{"compound": "calcite-type FeBO3", "method": "r2SCAN", "weak magnetic polarization (μ0M) [mT]": 19.3}